DFT results

crystal	space group	case	functional	remark	result	observed
Pb5SiC2	P3m1	biaxially strained by +0.75% in the (0001) plane	DFT-r2SCAN	-	mean density of states in a window of roughly ±0.2 eV centred on E_F 0.465 states/eV per atom; E_strained − E_unstrained 0.861 meV/atom; mean biaxial stress (tension positive) 0.878 GPa	-
Hf2V2Si3Ge	Pm	-	DFT-PBE	-	mean density of states in a window of roughly ±0.2 eV centred on E_F 0.574 states/eV per atom	-
stannite-type copper cadmium tin selenide	-	biaxially strained by -0.8% in the (001) plane	DFT-r2SCAN	without LO-TO splitting	highest-frequency Γ mode without LO–TO splitting 230 1/cm	-
HfZrNb2O8	Pmm2	biaxially strained by +1% in the (001) plane	DFT-PBEsol	doubtful: the average over energy may be far from the value at the Fermi level itself, and can even change the other way	mean density of states in a window of roughly ±0.4 eV centred on E_F 0.491 states/eV per atom	-
SnGeSi2O8	Imm2	-	DFT (LDA)	-	direction-averaged hole mass m_h (harmonic mean) 1.317 m₀	-
CuAu-ordered Ga2PAs	-	-	DFT-r2SCAN	-	volume 21.5 Å³/atom	-
MoVN2	P4/mmm	at 20 GPa	DFT-PBEsol	-	calculated energy gap 0.00 eV	-
Na5Sb5P6H2	Cm	+4.5% [100]/[010] shear strain	DFT-PBE	-	average distance from each atom to its closest neighbor 2.476 Å; shortest Na–X distance (X in the first shell) 2.374 Å; maximum first-shell Na–neighbour separation r_max 3.811 Å	-
Fe5Si3	P63/mcm	biaxially strained by -1% in the (0001) plane	DFT-PBE	-	net spin moment 0.94 Bohr magnetons per atom	unstrained Fe5Si3 (D8_8 (Mn5Si3 type), P63/mcm): saturation moment per atom = 0.606 μB (0 K)
Fe3Pt2Ni5	C2/m	+4.5% biaxial strain in the (001) plane, other dimensions held	DFT-PBE	-	average distance from each atom to its closest neighbor 2.581 Å; shortest Fe–X distance (X in the first shell) 2.511 Å; maximum first-shell Fe–neighbour separation r_max 2.752 Å	-
hexagonal close-packed calcium	-	starting from the Cmcm structure	PET-OMat-S (machine-learned potential)	-	structural energy difference ΔE relative to the fcc phase 9.20 meV/atom	-
In2Ga2Al3As7	I-4m2	on the lattice of In2Ga2Al3P7	DFT-PBE	-	calculated E_g (direct) 1.353 eV	-